DFT results

MVS gives the (101) surface of Y5Ru4Ni (P4/mmm) (9.9 Å film) a mean density of states in a window of roughly ±0.2 eV centred on E_F of 0.769 states/eV per atom.
SG4 predicts that BaMgCu (P4/nmm) has a mean density of states in a window of roughly ±0.2 eV centred on E_F of 0.770 states/eV per atom.
OFR2 gives the (11-20) surface of VCu2 (P6/mmm) (8.3 Å film) a mean density of states in a window of roughly ±0.2 eV centred on E_F of 1.066 states/eV per atom.
mTASK gives Ir2YB2 (010) (Fddd) (6.9 Å slab) a mean density of states in a window of roughly ±0.2 eV centred on E_F of 0.373 states/eV per atom.
GGA-PBEsol gives the (110) surface of Y2Sc3 (I4/mmm) (7.1 Å film) a mean density of states in a window of roughly ±0.2 eV centred on E_F of 2.595 states/eV per atom.
HSE predicts that Zn2Pt3 (110) (P4/mmm) (7.9 Å slab) has a mean density of states in a window of roughly ±0.2 eV centred on E_F of 0.312 states/eV per atom.
LDA predicts that MnWTa2 (Fm-3m) has a mean density of states in a window of roughly ±0.2 eV centred on E_F of 0.614 states/eV per atom and an average v_F of 5.048 10⁵ m/s.
GGA-PBEsol gives ZnSrLiF6 (11-20) (P312) (10.3 Å slab) a mean density of states in a window of roughly ±0.2 eV centred on E_F of 0.953 states/eV per atom.